formula & symmetry & system & functional & result \\
\hline
Y$_5$Sc$_3$Bi$_6$As$_2$ & R$\bar{3}$m & - & PET-OMAD-S+D3(BJ) (machine-learned potential) & lowest q = 0 optical phonon frequency ν$_{opt}$ (minus sign if imaginary) 51.04 1/cm \\
RhTeBr & P3m1 & - & vdW-DF & lowest q = 0 optical phonon frequency ν$_{opt}$ (minus sign if imaginary) 98.60 1/cm \\
KBiSTe & R3m & - & DFT-PBEsol & lowest q = 0 optical phonon frequency ν$_{opt}$ (minus sign if imaginary) 71.52 1/cm; mean high-frequency relative permittivity 10.07; isotropically averaged refractive index n(λ → ∞) 3.174 \\
Ta$_3$Pd & Cmmm & - & DFT-HSE06 & lowest q = 0 optical phonon frequency ν$_{opt}$ (minus sign if imaginary) 54.60 1/cm \\
Sc$_2$Sn$_3$N$_4$ & P$\bar{3}$m1 & - & SevenNet-0 (machine-learned potential) & lowest q = 0 optical phonon frequency ν$_{opt}$ (minus sign if imaginary) -68.88 1/cm \\
CsTlSe & P4/nmm & - & DFT-PBEsol & lowest q = 0 optical phonon frequency ν$_{opt}$ (minus sign if imaginary) -26.29 1/cm \\
RbCaSbI$_6$ & P312 & - & DFT-PBEsol & lowest q = 0 optical phonon frequency ν$_{opt}$ (minus sign if imaginary) 11.43 1/cm; mean high-frequency relative permittivity 4.151; isotropically averaged refractive index n(λ → ∞) 2.037; birefringence (n$_e$ − n$_o$) -0.185 \\
Zr2PdSi2 & Immm & - & PET-OMat-S (machine-learned potential) & lowest q = 0 optical phonon frequency ν$_{opt}$ (minus sign if imaginary) 117.2 1/cm \\
V$_3$Co$_2$Pt & P4/mmm & - & DFT-PBEsol & lowest q = 0 optical phonon frequency ν$_{opt}$ (minus sign if imaginary) 88.57 1/cm \\
TiNb$_6$Ga & Amm2 & - & MACE-MPA-0 (machine-learned potential) & lowest q = 0 optical phonon frequency ν$_{opt}$ (minus sign if imaginary) 104.2 1/cm \\
Rh3Cu2 & R-3m & - & MACE-MPA-0 (machine-learned potential) & lowest q = 0 optical phonon frequency ν$_{opt}$ (minus sign if imaginary) 73.19 1/cm \\
C$_5$H$_8$F$_4$N$_2$O & C2/c & at 1.5 GPa & rVV10 & lowest q = 0 optical phonon frequency ν$_{opt}$ (minus sign if imaginary) 43.43 1/cm \\